Computed values

bare copper(111), reaction Ru(tmm)(CO)3 → Ru(CO)3* + tmm* (Ru(tmm)(CO)3 = tricarbonyl(trimethylenemethane)ruthenium) at a full inhibitor layer of benzenethiol (bound by PhSH → C6H5S* + ½ H2; 5.4 per nm²), less one molecule per cell,, lateral cell area 1.48 nm², under 10 Pa of gas; transition-state theory on r²SCAN+rVV10 (remark: not checked against measurements; a lower path may exist; from a constrained structure, not a true saddle; includes a rearrangement of the surface; the inhibitors move aside, over an unknown barrier; the top may be a constrained point on the way into the layer; with estimated vibrations); Arrhenius activation energy of the reaction from the adsorbed state (250 °C) 4.09 eV; log10 of the prefactor of the reaction from the adsorbed state in s⁻¹ (250 °C) 13.0; log10 of the rate constant of the reaction from the adsorbed state in s⁻¹ (250 °C) -26.3; log10 of the reaction probability per collision (250 °C) -40.8
clean, distorted cubic TaN(100) surface, surface Ta atom (bonded to 5 N, and to Cl of the adsorbate; 0.6 Å below the adsorbate-free surface's top heavy atom) beside reacted ClF3 (split into Cl (on Ta) and 3 × F (on Ta)), coverage 0.65 × 10¹⁴ cm⁻²; r²SCAN+rVV10 (remark: the thin slab distorts; the surface is metastable, as it has a lower form; other products may be lower); shortest bond length Ta-N 2.12 Å; longest bond length Ta-N 2.27 Å; bond length Ta-Cl (to the adsorbate) 2.38 Å